Formula & Space group & Case & Method & Remark & Average electron effective mass [m0] \\
\hline
Ba2Sc2O5 (barium scandium oxide) & P4/mmm & under an applied pressure of 6 GPa & MS2 & - & 0.70 \\
CsScTe2 (cesium scandium telluride) & P6_3/mmc & - & mTASK & - & 0.68 \\
AgSO3 & P21/m & - & DFT (PBEsol) & doubtful & 0.97 \\
LiTaS3 (lithium tantalum sulfide) & Pnma & - & DFT (PBEsol) & doubtful: the gap is so narrow that the bands may be inverted & 0.53 \\
AlNaSe4Si & I-4 & - & DFT (r2SCAN) & - & 0.76 \\
C5H4N2O3Se2 & P-1 & - & DFT (LDA) & - & 2.54 \\
C16H11BrO & P2_1/c & under an applied pressure of 2 GPa & rVV10 & doubtful: the cell isn't fully relaxed & 5.74 \\
NaBiTi2O6 (sodium bismuth titanium oxide) & P4mm & - & mBJ & doubtful & 1.15 \\
La4PtO8 (lanthanum platinum oxide) & Cmmm & - & hybrid DFT (HSE06) & - & 0.52 \\
BiO8SbSrZr & Cm & - & WC & - & 0.27 \\
Li5PS4Cl2 & Amm2 & - & DFT (LDA) & - & 1.23 \\
Ga2S2Se3 & Cm & - & PBEsol+D3 & - & 0.28 \\